Compound & Space group & Case & Theory & Remark & Result & measured \\
\hline
NiSi$_{2}$Ti(100) surface & Pmn2$_{1}$ & 7.6 Å thick film & DFT (PBEsol) & - & work function 4.35 eV & - \\
w-BN & P63mc & (11-20) surface, 12.8 Å film & DFT (PBEsol) & - & ionization potential 6.75 eV & - \\
Ge$_{2}$HfSi$_{2}$Ti & C2 & - & MACE-MPA-0 (machine-learned potential) & without LO-TO splitting & highest zone-center phonon 304 cm-1 & - \\
SnSiC2 & R3m & - & DFT (PBE) & - & bulk modulus 158 GPa & - \\
BiIn$_{2}$Sb & P4mm & neutral $\mathrm{In_{Sb}}$, 32 atoms per supercell & vdW-DF-C09 & - & density of states within about 0.4 eV of the Fermi level 0.363 states/eV per atom & - \\
rutile GeO2 & P42/mnm & (001) surface, 10.2 Å film & HSE06@PBE & - & ionization potential 8.38 eV & - \\
brookite TiO2 & Pbca & (010) surface, 13.8 Å film & HSE06 hybrid DFT & - & ionization potential 8.82 eV & TiO2 (phase not stated): ionisation energy 7.3 eV \\
SnCdSeTe & R3m & (11-20) surface, 8.7 Å film & DFT (PBE) & - & surface energy 0.15 J/m2 & - \\